Within PBEsol, YCu3As2 (space group P-3m1) is found to have a D(E) averaged from about 0.2 eV below to about 0.2 eV above EF of 0.092 states/eV per atom, an elastic tensor component C11 of 214.5 GPa, an elastic tensor component C12 of 88.01 GPa, an elastic tensor component C13 of 66.48 GPa, an elastic tensor component C33 of 164.1 GPa and an elastic tensor component C44 of 22.26 GPa.
NaSe (space group P-1, triclinic) was studied in evGW@r²SCAN, where its theoretical minimum direct energy gap equals 3.611 eV.
LiTlZrF6 (space group P312, trigonal) was studied in PET-OMat-S (machine-learned potential), where its lowest Γ-point phonon frequency excluding acoustic modes (imaginary reported as negative) equals 46.03 1/cm.
Ti2NbWN2 (space group P4mm) was studied in LDA, where its formation energy equals -0.79 eV atom⁻¹.
CaAu2SiSTe3 (space group Cm, monoclinic) was studied in r2SCAN, where its cell volume per atom equals 28.6 Å^3/atom.
CoWF6 (space group R-3, rhombohedral) was studied in PET-OMat-S (machine-learned potential), where its cell volume per atom equals 14.8 Å^3/atom.
Within r2SCAN, YCuGe (space group P63mc, hexagonal) (lattice parameters set to YAuGe values) is found to have a lowest Γ-point phonon frequency excluding acoustic modes (imaginary reported as negative) of 78.05 1/cm.
Ca2Sn3Al (space group Cm) was studied in r2SCAN, where its lowest Γ-point phonon frequency excluding acoustic modes (imaginary reported as negative) equals 58.76 1/cm.